Computed values

Sc6As3Sb2Bi (C2/m) / SevenNet-0 (machine-learned potential) / bulk modulus 73 GPa
Cr5Al2CN2 (R-3m) / MACE-MPA-0 (machine-learned potential) (remark: not the ground state) / bulk modulus 165 GPa